Computed values

formula  symmetry  method  magnetic moment per atom [μ_B/atom]
orthorhombic Mo2AlCo5  Amm2  HSE03  1.08